{"compound": "KSi2P3", "space_group": "C2/c, no. 15", "system": "element: Si", "method": "r2SCAN, initial state alone", "mean initial-state E_B(Si 2p3/2) [eV]": 99.42, "initial-state ΔE_B of Si 2p3/2 (max − min over sites) [eV]": 0.50}